r2SCAN+rVV10 predicts that the etch step (*O)2Si(CH3)2 + HF(g) + HF(g) → (*O)SiF(CH3)2 + *OH + HF(g) (HF breaking the Si-O back bond, with a second HF as the proton's relay) on amorphous SiO2 surface bearing 4.1 Si-CH3 groups per square nanometer (at the Si that starts bonded to O at 1.64, O at 1.65, C at 1.84 and C at 1.85 Å, whose 1.65 Å bond breaks, 1.45 nm² cell) (remark: not checked against measurements; a better way to the gas may need less; may include the release of crowding strain; one patch of a glass that a learned potential made; one site of one small amorphous model) has a desorption energy of the gas-phase product of 0.24 eV.